DFT results

orthorhombic Bi2 Cu2 La1 in Cmcm, orthorhombic, non-spin-polarized | r2SCAN+rVV10 | density 9.72 g/cm³ | cohesive energy 3.97 eV/atom | states at Fermi level 0.267 per eV per atom
monoclinic Cu8 Ga7 O16 Sb1 in C2/m, monoclinic | DFT-PBEsol | density 6.23 g/cm³ | energy above competing phases 74 meV/atom
rhombohedral O6 Sm3 Tm1 in R-3, rhombohedral | r2SCAN+rVV10 | density 7.63 g/cm³ | energy above competing phases -2 meV/atom
C16 CuAl2 | DFT (r2SCAN) | density 4.52 g/cm³ | energy above competing phases 52 meV/atom | cohesive energy 3.85 eV/atom | states at Fermi level 0.32 per eV per atom [experimental value: density 4.27 g/cm³ (θ)]